[r²SCAN ΔSCF on r²SCAN+rVV10 geometries] bare, unpassivated (110) GaAs, C atom (bonded to H and 2 C; one of 5 alike) of intact adsorbed aniline, at a coverage of 0.74/nm² (remark: not checked against measurements; less sure, as electrons probably drifted into a level that the hole pulls down): core-level C 1s binding-energy shift relative to C bonded to H and 2 C in gaseous aniline, a mean over 5 such atoms = 0.00 eV, final-state (screening) part of the C 1s shift (relative to C bonded to H and 2 C in gaseous aniline, a mean over 5 such atoms) = -1.23 eV
[PBEsol ΔSCF on r²SCAN+rVV10 geometries] bare, unpassivated (10-10) GaN, C atom (bonded to 3 H and Al; one of 2 alike) of intact adsorbed AlMe2Cl, at a coverage of 1.01/nm² (remark: not checked against measurements; at best metastable, as a reacted form is lower): shift in C 1s binding energy from that of C bonded to 3 H and Al in gas-phase dimethylaluminum chloride (DMAC) = -2.10 eV
[PBEsol ΔSCF on r²SCAN+rVV10 geometries] amorphous SiO2 with 4.1 OH per nm², C atom (in C3H9O3Si; bonded to 3 H and O; one of 3 alike) of the adsorbed product of the step O-H* + SiPh(OMe)3 → O-Si(OMe)3* + C6H6, coverage 0.69 per nm² (remark: not checked against measurements; one small patch, and a learned potential made the glass; the surface is metastable, as it has a lower form; the product may have lower forms): C 1s binding energy shift with respect to C bonded to 3 H and O in gaseous PhSi(OMe)3 = 0.05 eV
[r²SCAN ΔSCF on r²SCAN+rVV10 geometries] Si(100)-(2×1), with one F on each dimer atom, C atom (bonded to 3 H and N; C-N 1.47 Å; one of 2 alike) of intact adsorbed Sn(NMe2)4, coverage 0.85 per nm² (remark: not checked against measurements; at best metastable, as a reacted form is lower): C 1s XPS peak shift in binding energy, referenced to the C site bonded to 3 H and N in the gas-phase TDMASn precursor = 0.73 eV, ΔBE_initial(C 1s) vs. C bonded to 3 H and N in Sn(NMe2)4(g) = 2.40 eV, final-state contribution to the C 1s core-level shift vs. C bonded to 3 H and N in gas-phase Sn(NMe2)4 = -1.67 eV
[RPBE ΔSCF on r²SCAN+rVV10 geometries] Ru(0001) with a quarter monolayer of atomic oxygen adsorbed at hcp hollows in a (2×2) arrangement, C atom (bonded to 2 H, O and C; one of 3 alike) of intact adsorbed (3-aminopropyl)triethoxysilane, at a coverage of 0.57/nm² (remark: not checked against measurements; the hole is probably overscreened in this small cell): core-level C 1s binding-energy shift (relative to C bonded to 2 H, O and C in gaseous APTES, after adding the adsorbate-free surface's work function) = 0.49 eV
[PBEsol ΔSCF on r²SCAN+rVV10 geometries] hydroxylated monoclinic ZrO2(-111), with 2.3 terminal OH, 2.3 bridging OH and 2.3 H2O per nm², C atom (in C9H24HfN3; bonded to 3 H and N; one of 3 alike) of the adsorbed product of the step O-H* + Hf(NEtMe)4 → O-Hf(NEtMe)3* + HNEtMe, coverage 0.75 per nm² (remark: not checked against measurements; the product may have lower forms): core-level C 1s binding-energy shift relative to C bonded to 3 H and N in gaseous Hf(NEtMe)4, a mean over 4 such atoms = -0.70 eV
[PBEsol ΔSCF on r²SCAN+rVV10 geometries] bare (100)-oriented germanium surface with asymmetric dimers in a primitive (2×2) pattern, C atom (bonded to H and 2 C) of intact adsorbed pyrrole, at a coverage of 0.78/nm² (remark: not checked against measurements; less sure, as electrons probably drifted into a level that the hole pulls down): core-level C 1s binding-energy shift (relative to C bonded to H and 2 C in gaseous pyrrole) = -0.44 eV
[PBEsol ΔSCF on r²SCAN+rVV10 geometries] bare Ta(110), C atom (in C2H6Ga; bonded to 3 H and Ga) of the adsorbed product of the step GaMe3 → GaMe2* + Me*, coverage 0.81 per nm² (remark: not checked against measurements; the product may have lower forms): C 1s CLS (ref.: C bonded to 3 H and Ga in GaMe3 gas, WF of adsorbate-free surface added) = -1.12 eV
[r²SCAN ΔSCF on r²SCAN+rVV10 geometries] uncovered (110) face of molybdenum, C atom (bonded to 3 H and Si; one of 4 alike) of intact adsorbed SiMe3(NHSiMe3), at a coverage of 0.89/nm² (remark: not checked against measurements; the hole is probably overscreened in this small cell; a charge-transfer final state, so the main line may lie higher): core-level C 1s binding-energy shift (relative to C bonded to 3 H and Si in gaseous SiMe3(NHSiMe3), a mean over 4 such atoms, after adding the adsorbate-free surface's work function) = 0.15 eV, final-state (screening) part of the C 1s shift (relative to C bonded to 3 H and Si in gaseous SiMe3(NHSiMe3), a mean over 4 such atoms, after adding the adsorbate-free surface's work function) = -1.43 eV
[HSE06 ΔSCF on r²SCAN+rVV10 geometries] bare bixbyite In2O3(111), C atom (in C5H7O2; bonded to 3 H and C; one of 2 alike) of reacted acetylacetone (enol) (split into C5H7O2 (on In) and H (on O)), coverage 0.56 per nm² (remark: not checked against measurements; other products may be lower): ΔBE(C 1s) relative to the C bonded to 3 H and C in gaseous acacH, average of 2 such atoms = -0.77 eV
[PBEsol ΔSCF on r²SCAN+rVV10 geometries] Cl-terminated Si0.5Ge0.5(100)-(2×1) (one Cl per dimer atom), C atom (bonded to H and 2 C; one of 5 alike) of intact adsorbed aniline, at a coverage of 0.82/nm² (remark: not checked against measurements; one random arrangement of the alloy): core-level C 1s binding-energy shift relative to C bonded to H and 2 C in gaseous aniline, a mean over 5 such atoms = 0.32 eV
[CCSD(T) with a fixed core hole on r²SCAN+rVV10 geometries] gaseous acetonitrile (MeCN), C atom (bonded to N and C), isolated molecule: shift in C 1s core ionisation energy relative to carbon attached to 4 H in CH4 gas = 1.94 eV
[PBEsol ΔSCF on r²SCAN+rVV10 geometries] hydroxylated α-Al2O3(0001) (15.3 bridging OH/nm²), C atom (in a molecule with no bond to the surface; bonded to 3 H and C; one of 2 alike) of intact adsorbed Hf(MeCp)2Me(OMe), at a coverage of 0.73/nm² (remark: not checked against measurements): core-level C 1s binding-energy shift (relative to C bonded to 3 H and C in gaseous Hf(MeCp)2Me(OMe)) = -1.04 eV
[PBEsol ΔSCF on r²SCAN+rVV10 geometries] non-crystalline HfO2 carrying 6.7 fluorine atoms per nm² of surface, C atom (bonded to H, 2 C and Hf; one of 5 alike) of intact adsorbed HfCp(NMe2)3, at a coverage of 0.84/nm² (remark: not checked against measurements; one small patch, and a learned potential made the glass; the surface is metastable, as it has a lower form): C 1s chemical shift ΔE_b against C with H, 2 C and Hf neighbours in HfCp(NMe2)3 vapour = 0.75 eV
[r²SCAN ΔSCF on r²SCAN+rVV10 geometries] uncovered (111) face of copper, C atom (in C10H10La; bonded to H, 2 C and La; one of 10 alike) of reacted LaCp3 (split into C10H10La (on Cu) and C5H5 (on Cu)), at a coverage of 1.14/nm² (remark: not checked against measurements; other products may be lower; a charge-transfer final state, so the main line may lie higher): core-level C 1s binding-energy shift (relative to C bonded to H, 2 C and La in gaseous LaCp3, after adding the adsorbate-free surface's work function) = -0.14 eV, final-state (screening) part of the C 1s shift (relative to C bonded to H, 2 C and La in gaseous LaCp3, after adding the adsorbate-free surface's work function) = -1.51 eV
[HSE06 ΔSCF on r²SCAN+rVV10 geometries] Si3N4(0001) (β phase, NH2: 6.0 nm⁻², NH: 6.0 nm⁻²), C atom (in C4H13N2Si; bonded to 3 H and C; one of 3 alike) of the adsorbed product of the step N-SiH2(NHtBu)* + NH2 → N-SiH(NH2)(NHtBu)* + H (earlier: SiH2(NHtBu)2 binds at N-H and loses NHtBu as tBuNH2), at a coverage of 0.67/nm² (remark: not checked against measurements; the product may have lower forms): core-level C 1s binding-energy shift (relative to C bonded to 3 H and C in gaseous SiH2(NHtBu)2) = -1.06 eV
[r²SCAN ΔSCF on r²SCAN+rVV10 geometries] uncovered (110) face of tungsten, C atom (bonded to 2 H, N and C; one of 2 alike) of intact adsorbed trimethyl(pyrrolidino)silane, at a coverage of 0.88/nm² (remark: not checked against measurements): core-level C 1s binding-energy shift (relative to C bonded to 2 H, N and C in gaseous SiMe3(NC4H8), after adding the adsorbate-free surface's work function) = -0.38 eV, initial-state part of the C 1s shift (relative to C bonded to 2 H, N and C in gaseous SiMe3(NC4H8), after adding the adsorbate-free surface's work function) = 2.14 eV, final-state (screening) part of the C 1s shift (relative to C bonded to 2 H, N and C in gaseous SiMe3(NC4H8), after adding the adsorbate-free surface's work function) = -2.52 eV
[HSE06 ΔSCF on r²SCAN+rVV10 geometries] amorphous Ta2O5 bearing 4.7 OH groups per square nanometer, C atom (in C12H29N3Ta; bonded to 3 H and C; one of 7 alike) of the adsorbed product of the step O-H* + Ta(NtBu)(NEt2)3 → O-Ta(NtBu)(NEt2)2* + HNEt2, at a coverage of 0.79/nm² (remark: not checked against measurements; one small patch, and a learned potential made the glass; the surface is metastable, as it has a lower form; the product may have lower forms): core-level C 1s binding-energy shift (relative to C bonded to 3 H and C in gaseous Ta(NtBu)(NEt2)3, C-C 1.53 Å) = -0.91 eV
[PBEsol ΔSCF on HSE06 geometries] SiO2 (nitrided) on SiC (4H polytype, (11-20) plane), C atom (bonded to 1 C at 1.65 Å and 3 Si at 1.92 to 1.94 Å; bonded to the added C; 7.0 Å into the 4H-SiC from the other interface) at C on Si's site (charge 0; 6.8 Å into the 4H-SiC from the interface) in a stack (remark: atoms' shifts narrowly missed their lab check; one small model of the interface): C 1s BE shift (reference: mean peak position inside defect-free 4H-SiC) = 0.58 eV, C 1s binding energy shift due to initial-state effects, relative to the line averaged over the 4H-SiC interior before the defect is introduced = 0.68 eV, final-state shift ΔE_final(C 1s) vs. the mean line inside defect-free 4H-SiC = -0.10 eV
[r²SCAN ΔSCF on r²SCAN+rVV10 geometries] Ir(111), with a quarter layer of O in fcc hollows (2×2), C atom (bonded to H and 2 C, and to Ir of the surface) of intact adsorbed (1,3-cyclohexadiene)(methylcyclopentadienyl)iridium, coverage 0.98 per nm² (remark: not checked against measurements; partly dissociated, with a bond stretched by over 18%; a bond of the surface opens): core-level C 1s binding-energy shift (relative to C bonded to H, 2 C and Ir in gaseous Ir(MeCp)(chd), 1.42, 1.43 and 2.27 Å from its heavy neighbours, after adding the adsorbate-free surface's work function) = -1.06 eV, initial-state part of the C 1s shift (relative to C bonded to H, 2 C and Ir in gaseous Ir(MeCp)(chd), 1.42, 1.43 and 2.27 Å from its heavy neighbours, after adding the adsorbate-free surface's work function) = 1.24 eV, final-state (screening) part of the C 1s shift (relative to C bonded to H, 2 C and Ir in gaseous Ir(MeCp)(chd), 1.42, 1.43 and 2.27 Å from its heavy neighbours, after adding the adsorbate-free surface's work function) = -2.30 eV
[r²SCAN ΔSCF on r²SCAN+rVV10 geometries] symmetrically dimerized bare diamond(100)(2×1) surface, C atom (bonded to O and 2 C, and to C of the surface; one of 2 alike) of intact adsorbed acetylacetone (enol), at a coverage of 0.99/nm² (remark: not checked against measurements; at best metastable, as a reacted form is lower): C 1s core-level shift (CLS) vs. C bonded to O and 2 C in gas-phase Hacac (C–O 1.25 Å, C–C 1.43–1.50 Å) = -1.05 eV, initial-state part of the C 1s shift (relative to C bonded to O and 2 C in gaseous Hacac, C-O 1.25 Å, C-C 1.43 to 1.50 Å) = 0.51 eV, final-state (screening) part of the C 1s shift (relative to C bonded to O and 2 C in gaseous Hacac, C-O 1.25 Å, C-C 1.43 to 1.50 Å) = -1.56 eV
[r²SCAN ΔSCF] c-BAs, C incorporated on the As sublattice complexed with C incorporated on the As sublattice, charge 0, atom: C with 4 B at 1.59 to 1.79 Å, part of the defect (remark: such values missed their lab check; one k-point can split like atoms by about 0.3 eV): C 1s core-level binding energy shift relative to substitutional C on the As site in charge state -1 = 0.53 eV, initial-state C 1s binding-energy shift with respect to the C_As defect with charge -1 = 0.50 eV, C 1s XPS shift due to final-state effects (referenced to carbon substituting for arsenic in the -1 charge state) = 0.03 eV
[HSE06 ΔSCF on r²SCAN+rVV10 geometries] anatase TiO2(001) hydroxylated to 4.7 terminal OH groups/nm², C atom (bonded to 2 H and 2 C; one of 2 alike) of intact adsorbed butanal, at a coverage of 0.78/nm² (remark: not checked against measurements; the real surface's full reconstruction is left out; at best metastable, as a reacted form is lower; a bond of the surface opens): core-level C 1s binding-energy shift (relative to C bonded to 2 H and 2 C in gaseous butanal, a mean over 2 such atoms) = -0.36 eV
[r²SCAN ΔSCF] ordered Hf0.5Zr0.5O2 (Pc), C incorporated on the O sublattice complexed with Sr incorporated on the Hf sublattice, polar orthorhombic phase, Hf and Zr in alternate (001) planes, charge -2, on the O site with 2 Hf at 2.12 to 2.24 Å and 2 Zr at 2.15 to 2.26 Å, atom: C with 1 O at 1.56 Å, 2 Zr at 2.10 to 2.32 Å, 1 Hf at 2.11 Å and 1 Sr at 2.54 Å, part of the defect (remark: such values missed their lab check): C 1s core-level binding energy shift relative to substitutional C on the O site in charge state -2 = 2.27 eV, initial-state C 1s binding-energy shift with respect to the C_O defect with charge -2 = 1.97 eV, C 1s XPS shift due to final-state effects (referenced to carbon substituting for oxygen in the -2 charge state) = 0.30 eV